Simulation summary

r2SCAN+U gives the (101) surface of CuB2O4 (space group I-4) (remark: may be polar) a surface formation energy of 0.98 J m⁻². r2SCAN+D4 gives La6AuTe5 (space group P-3m1) a volume of 33.4 A^3/atom. r²SCAN predicts that Li4PtAg4Sn3 (space group P31m) has a D_calc of 8.06 g/cm^3, an energy above the convex hull of competing phases of 36 meV atom⁻¹, a cohesion energy of 3.10 eV atom⁻¹ and an electronic density of states at the Fermi level N(E_F) of 0.24 per eV per atom. r²SCAN gives Nd2Te3O12 (space group C2/c, no. 15) a volume of 14.1 A^3/atom. r2SCANh gives Ag31Cu(SO4)8Te8 (space group P1, no. 1) an E_f of -0.78 eV atom⁻¹. HSE predicts that LiNiVO4 (space group P4_122, no. 91) has a theoretical direct band gap of 4.01 eV. r²SCAN gives the (0001) surface of BaIr2O6 (space group P-31m) an ionization potential (IP) of 2.86 eV. r2SCAN+rVV10 gives CaTe (space group P6_3/mmc, no. 194) a shear modulus of elasticity of 26 GPa and a Young modulus of 66 GPa.